corundum (alumina), calcium-yttrium pair (Ca_Al–Y_Al), charge 0, spin 1/2, about C1 symmetry, nucleus: Ca with 6 O at 2.04 to 2.47 Å, part of the defect, 2.47 Å from the atom with the most spin by DD-PBE0 on HSE06 geometries (remark: the isotropic part lacks core polarization) => a_iso for calcium-43 4.40 MHz, anisotropic ⁴³Ca hyperfine constant b (A∥ = a + 2b) -0.66 MHz